r²SCAN predicts that Sr₃Ag₈Zn₃ (C2/m) has a free-carrier plasma frequency of 4.30 eV, a root mean square (RMS) electron velocity on the Fermi surface of 6.48 ×10⁵ m/s, an interconnect figure of merit ρλ of 18.3 ×10⁻¹⁶ Ω m², a smallest principal plasma frequency of 3.71 eV, a maximum plasma frequency of 5.11 eV and a resistivity–mean free path product along the best axis of 13.2 ×10⁻¹⁶ Ω m². r²SCAN gives NiCu (P-6m2) a free-carrier plasma frequency of 5.70 eV, a root mean square (RMS) electron velocity on the Fermi surface of 4.86 ×10⁵ m/s, an interconnect figure of merit ρλ of 7.58 ×10⁻¹⁶ Ω m², a smallest principal plasma frequency of 5.06 eV, a maximum plasma frequency of 6.00 eV and a resistivity–mean free path product along the best axis of 6.66 ×10⁻¹⁶ Ω m². r²SCAN gives ScV2 (I4/mmm) a free-carrier plasma frequency of 3.27 eV, a root mean square (RMS) electron velocity on the Fermi surface of 2.36 ×10⁵ m/s, an interconnect figure of merit ρλ of 11.7 ×10⁻¹⁶ Ω m², a smallest principal plasma frequency of 2.86 eV, a maximum plasma frequency of 3.45 eV and a resistivity–mean free path product along the best axis of 9.94 ×10⁻¹⁶ Ω m². r²SCAN gives Y4ZnSn3 (Pmm2) a free-carrier plasma frequency of 2.55 eV, a root mean square (RMS) electron velocity on the Fermi surface of 3.27 ×10⁵ m/s, an interconnect figure of merit ρλ of 27.0 ×10⁻¹⁶ Ω m², a smallest principal plasma frequency of 1.61 eV, a maximum plasma frequency of 3.33 eV and a resistivity–mean free path product along the best axis of 16.4 ×10⁻¹⁶ Ω m². r²SCAN gives ordered VW₀.₅Mo₁.₅ (Cmmm) a free-carrier plasma frequency of 6.30 eV, a root mean square (RMS) electron velocity on the Fermi surface of 6.97 ×10⁵ m/s, an interconnect figure of merit ρλ of 9.45 ×10⁻¹⁶ Ω m², a smallest principal plasma frequency of 6.09 eV, a maximum plasma frequency of 6.68 eV and a resistivity–mean free path product along the best axis of 8.60 ×10⁻¹⁶ Ω m². r²SCAN gives Ca₃In₃Al (C2/m) a free-carrier plasma frequency of 3.09 eV, a root mean square (RMS) electron velocity on the Fermi surface of 4.41 ×10⁵ m/s, an interconnect figure of merit ρλ of 24.4 ×10⁻¹⁶ Ω m², a smallest principal plasma frequency of 2.12 eV, a maximum plasma frequency of 4.22 eV and a resistivity–mean free path product along the best axis of 14.1 ×10⁻¹⁶ Ω m². r²SCAN predicts that Ca₈Mg (I4/mmm) has a free-carrier plasma frequency of 3.60 eV, a root mean square (RMS) electron velocity on the Fermi surface of 4.38 ×10⁵ m/s, an interconnect figure of merit ρλ of 18.2 ×10⁻¹⁶ Ω m², a smallest principal plasma frequency of 3.39 eV, a maximum plasma frequency of 3.97 eV and a resistivity–mean free path product along the best axis of 15.0 ×10⁻¹⁶ Ω m². r²SCAN gives Nb₂MnRh₉ (P4/mmm) a free-carrier plasma frequency of 4.89 eV, a root mean square (RMS) electron velocity on the Fermi surface of 4.17 ×10⁵ m/s, an interconnect figure of merit ρλ of 9.58 ×10⁻¹⁶ Ω m², a smallest principal plasma frequency of 4.13 eV, a maximum plasma frequency of 5.22 eV and a resistivity–mean free path product along the best axis of 8.38 ×10⁻¹⁶ Ω m². r²SCAN gives Zr₂V₃Ni (R-3m) a free-carrier plasma frequency of 2.66 eV, a root mean square (RMS) electron velocity on the Fermi surface of 2.10 ×10⁵ m/s, an interconnect figure of merit ρλ of 15.8 ×10⁻¹⁶ Ω m², a smallest principal plasma frequency of 2.28 eV, a maximum plasma frequency of 2.83 eV and a resistivity–mean free path product along the best axis of 14.2 ×10⁻¹⁶ Ω m². r²SCAN predicts that MnCoSb (P4/nmm) has a free-carrier plasma frequency of 4.65 eV, a root mean square (RMS) electron velocity on the Fermi surface of 6.30 ×10⁵ m/s, an interconnect figure of merit ρλ of 15.8 ×10⁻¹⁶ Ω m², a smallest principal plasma frequency of 4.21 eV, a maximum plasma frequency of 4.85 eV and a resistivity–mean free path product along the best axis of 14.9 ×10⁻¹⁶ Ω m². r²SCAN gives CaMgRhGe₂ (I-4m2) a free-carrier plasma frequency of 3.84 eV, a root mean square (RMS) electron velocity on the Fermi surface of 4.22 ×10⁵ m/s, an interconnect figure of merit ρλ of 15.2 ×10⁻¹⁶ Ω m², a smallest principal plasma frequency of 3.43 eV, a maximum plasma frequency of 4.02 eV and a resistivity–mean free path product along the best axis of 14.1 ×10⁻¹⁶ Ω m². r2SCAN+U gives CsNi2F6 (Fd-3m) a free-carrier plasma frequency of 1.66 eV, a root mean square (RMS) electron velocity on the Fermi surface of 3.03 ×10⁵ m/s, an interconnect figure of merit ρλ of 59.8 ×10⁻¹⁶ Ω m² and a degree of transport spin polarisation of 100 %. r²SCAN gives ruthenium monosilicide (C2/m) a free-carrier plasma frequency of 4.65 eV, a root mean square (RMS) electron velocity on the Fermi surface of 4.92 ×10⁵ m/s, an interconnect figure of merit ρλ of 12.1 ×10⁻¹⁶ Ω m², a smallest principal plasma frequency of 4.13 eV, a maximum plasma frequency of 5.34 eV and a resistivity–mean free path product along the best axis of 9.87 ×10⁻¹⁶ Ω m². r²SCAN gives LaIrAl₂ (Cmcm) a free-carrier plasma frequency of 3.72 eV, a root mean square (RMS) electron velocity on the Fermi surface of 3.95 ×10⁵ m/s, an interconnect figure of merit ρλ of 15.6 ×10⁻¹⁶ Ω m², a smallest principal plasma frequency of 3.21 eV, a maximum plasma frequency of 4.06 eV and a resistivity–mean free path product along the best axis of 13.9 ×10⁻¹⁶ Ω m². r²SCAN predicts that MoFeNi₆ (P4/mmm) has a free-carrier plasma frequency of 2.80 eV, a root mean square (RMS) electron velocity on the Fermi surface of 2.12 ×10⁵ m/s, an interconnect figure of merit ρλ of 15.1 ×10⁻¹⁶ Ω m², a smallest principal plasma frequency of 2.71 eV, a maximum plasma frequency of 2.85 eV and a resistivity–mean free path product along the best axis of 14.3 ×10⁻¹⁶ Ω m². r²SCAN predicts that Sr₂Ir₂Al (Immm) has a free-carrier plasma frequency of 3.87 eV, a root mean square (RMS) electron velocity on the Fermi surface of 6.08 ×10⁵ m/s, an interconnect figure of merit ρλ of 21.6 ×10⁻¹⁶ Ω m², a smallest principal plasma frequency of 2.47 eV, a maximum plasma frequency of 4.45 eV and a resistivity–mean free path product along the best axis of 17.5 ×10⁻¹⁶ Ω m². r²SCAN predicts that Ag₄TeS₄ (I4/m) has a free-carrier plasma frequency of 2.60 eV, a root mean square (RMS) electron velocity on the Fermi surface of 3.25 ×10⁵ m/s, an interconnect figure of merit ρλ of 26.5 ×10⁻¹⁶ Ω m², a smallest principal plasma frequency of 2.18 eV, a maximum plasma frequency of 3.28 eV and a resistivity–mean free path product along the best axis of 18.0 ×10⁻¹⁶ Ω m². r²SCAN gives Ti₃NiIr₂Zn₂Al (Amm2) a free-carrier plasma frequency of 2.42 eV, a root mean square (RMS) electron velocity on the Fermi surface of 2.29 ×10⁵ m/s, an interconnect figure of merit ρλ of 21.0 ×10⁻¹⁶ Ω m², a smallest principal plasma frequency of 2.25 eV, a maximum plasma frequency of 2.62 eV and a resistivity–mean free path product along the best axis of 18.8 ×10⁻¹⁶ Ω m². r²SCAN predicts that Mg2RhAg (Fm-3m) has a free-carrier plasma frequency of 6.62 eV, a root mean square (RMS) electron velocity on the Fermi surface of 8.61 ×10⁵ m/s and an interconnect figure of merit ρλ of 10.1 ×10⁻¹⁶ Ω m². r²SCAN gives Ag5Sb (Amm2) a free-carrier plasma frequency of 6.21 eV, a root mean square (RMS) electron velocity on the Fermi surface of 9.83 ×10⁵ m/s, an interconnect figure of merit ρλ of 13.5 ×10⁻¹⁶ Ω m², a smallest principal plasma frequency of 5.90 eV, a maximum plasma frequency of 6.66 eV and a resistivity–mean free path product along the best axis of 11.8 ×10⁻¹⁶ Ω m². r²SCAN gives TiNi₅Si (P4/mmm) a free-carrier plasma frequency of 2.72 eV, a root mean square (RMS) electron velocity on the Fermi surface of 4.28 ×10⁵ m/s, an interconnect figure of merit ρλ of 33.1 ×10⁻¹⁶ Ω m², a smallest principal plasma frequency of 2.62 eV, a maximum plasma frequency of 2.77 eV and a resistivity–mean free path product along the best axis of 31.7 ×10⁻¹⁶ Ω m². r²SCAN predicts that La₂VAgN (P4/mmm) has a free-carrier plasma frequency of 3.70 eV, a root mean square (RMS) electron velocity on the Fermi surface of 4.98 ×10⁵ m/s, an interconnect figure of merit ρλ of 18.5 ×10⁻¹⁶ Ω m², a smallest principal plasma frequency of 3.67 eV, a maximum plasma frequency of 3.77 eV and a resistivity–mean free path product along the best axis of 18.3 ×10⁻¹⁶ Ω m². r2SCAN+U gives Np2O2Cl5 (C2/m) a free-carrier plasma frequency of 1.36 eV, a root mean square (RMS) electron velocity on the Fermi surface of 4.25 ×10⁵ m/s, an interconnect figure of merit ρλ of 113 ×10⁻¹⁶ Ω m², a smallest principal plasma frequency of 0.12 eV, a maximum plasma frequency of 2.35 eV and a resistivity–mean free path product along the best axis of 37.9 ×10⁻¹⁶ Ω m². r²SCAN gives Zr₃Rh₂AuZn₃ (P-62m) a free-carrier plasma frequency of 3.06 eV, a root mean square (RMS) electron velocity on the Fermi surface of 3.09 ×10⁵ m/s, an interconnect figure of merit ρλ of 18.5 ×10⁻¹⁶ Ω m², a smallest principal plasma frequency of 2.66 eV, a maximum plasma frequency of 3.74 eV and a resistivity–mean free path product along the best axis of 13.3 ×10⁻¹⁶ Ω m².